First-principles data

* RbOsTeO6 (P312, No. 149): DFT-r2SCAN electron density of states mass 3.0 m_e, effective density of conduction states at 300 K 1.3e+20 per cm³, distance to the next conduction band of its spin 0.58 eV, hole mass 4.7 m_e, hole density of states mass 6.6 m_e, effective density of valence states at 300 K 4.3e+20 per cm³
* K2TlNi3F12 (R-3m, No. 166): r2SCAN+U sizes of spin moments (with spin-orbit coupling, Ni) 1.53 μB, net spin moment (with spin-orbit coupling) 5.00 μB per formula unit
* BaNiS2 (P4/nmm, No. 129): DFT-r2SCAN mean spins with what they induce (Ni) 1.37 μB
* Na2CaPuO4 (P2/m, No. 10): DFT-r2SCAN hole mass (at 16° from c) 15 m_e, hole mass (along b) 39 m_e, hole mass (at 16° from the normal to the bc plane) 48 m_e
* Ta4GaGe (P4/mcc, No. 124): DFT-r2SCAN field gradient Vzz (Ta) 12.5 ×10²¹ V/m², field gradient's asymmetry (Ta) 0.10, quadrupole coupling size (Ta) 958 MHz, highest NQR line (Ta) 205 MHz, field gradient Vzz (Ga) 7.32 ×10²¹ V/m², field gradient's asymmetry (Ga) 0.00
* BaLa2Zn6 (P6/mmm): DFT-r2SCAN electrons per atom (filled shells, Zn 3d) 10, band centre from the Fermi level (filled shells, Zn 3d) -7.27 eV
* RbBiHgI6 (P312): r2SCAN+rVV10 energy of formation -0.67 eV per atom
* TiNbSb (Pnma): DFT-r2SCAN interband ε2 (3 eV) 15, interband ε2 (5 eV) 10
* Cs2KCrF6 (Fm-3m, No. 225): r2SCAN+U net moment 0.30 μB per atom
* RbTlCdCl6 (P312, No. 149): DFT-HSE06 calculated band gap 3.67 eV
* Al2BiAs (I-42d, No. 122): r2SCAN+rVV10 hydrostatic bulk modulus 60.3 GPa
* K4Ba3PaO8 (C2/m, No. 12): DFT-r2SCAN electron mass (at 9° from the normal to the bc plane) 0.71 m_e, electron mass (along b) 8.2 m_e, electron mass (at 9° from c) 14 m_e